Q: What does r²SCAN give for F transport along the Σ9 (114)[11̄0] symmetric tilt GB in bcc W (remark: this method missed its lab check)?
A: The energy change on segregation from the lowest-energy site in bulk W (negative if energetically favourable) is -3.48 eV.